Simulation summary

Compound	Case	Method	d(N_ads–Ru_surf), shortest [Å]	Adsorbate N–H bond length [Å]
NH2* on Ru(0001) at an acac precoverage of 2.5 nm⁻²	1.59 nm² cell, acac: acetylacetonate	rev-vdW-DF2	2.12	1.03